With DFT (r2SCAN), we obtain for cuprous chloride (CuCl) [Pa-3, #205] a slope of E_g versus pressure of 38.2 meV/GPa, a computed change in band gap per unit volumetric strain of -2.52 eV, a computed dE_g^dir/d ln V of -2.52 eV and a bulk modulus of elasticity of 66.0 GPa. Measurements on CuCl (F-43m) find a pressure slope of the gap of 18 meV/GPa. Measurements on CuCl (sphalerite, F-43m) find a bulk modulus of 39.3 GPa. Calculations on Gd2S3 [Pnma] with DFT (r2SCAN) yield a slope of E_g versus pressure of -28.8 meV/GPa, a computed change in band gap per unit volumetric strain of 2.34 eV, a computed dE_g^dir/d ln V of 2.62 eV, a d ln M/d ln V of 0.01 and a bulk modulus of elasticity of 81.5 GPa.